bare amorphous Al2O3, surface Al atom (bonded to 4 O, and to C of the adsorbate; 0.9 Å below the adsorbate-free surface's top heavy atom) beside reacted AlMe3 (split into C2H6Al (on Al and O) and CH3 (on Al)), coverage 0.90 per nm²
functional: PBEsol ΔSCF on r²SCAN+rVV10 geometries
remark: its lab check passed, but had no case like this; one small patch, and a learned potential made the glass; other products may be lower
core-level Al 2p3/2 binding-energy shift (relative to the substrate's own line): -0.36 eV

clean (101̄0)-oriented AlN surface, surface Al atom (bonded to 3 N, and to O of the adsorbate; 0.1 Å above the adsorbate-free surface's top heavy atom; one of 2 alike) beside reacted acetylacetone (enol) (split into C5H7O2 (on Al and N) and H (on N)), coverage 1.08 × 10¹⁴ cm⁻²
functional: r²SCAN ΔSCF on r²SCAN+rVV10 geometries
remark: its lab check passed, but had no case like this; other products may be lower
core-level Al 2p3/2 binding-energy shift (relative to the substrate's own line): 0.49 eV
initial-state part of the Al 2p3/2 shift (relative to the substrate's own line): 0.23 eV
final-state (screening) part of the Al 2p3/2 shift (relative to the substrate's own line): 0.26 eV

clean (110)-oriented NiAl surface, surface Al atom (bonded to 8 Ni and 6 Al; 2.1 Å below the surface's top heavy atom; one of 8 alike)
functional: RPBE ΔSCF on r²SCAN+rVV10 geometries
remark: its lab check passed, but had no case like this
core-level Al 2p3/2 binding-energy shift (relative to the substrate's own line): -0.15 eV